Simulation summary

| Formula | Symmetry | Method | Remark | Excess enthalpy over a mechanical mixture of P-62m TaRu5 and P-62m TiRu5 [meV per atom] |
|---|---|---|---|---|
| TaTiRu10 | Imm2 | r2SCAN+D3(BJ)-ATM+SOC | doubtful: it includes the strain energy of another functional's geometry | 2.716 |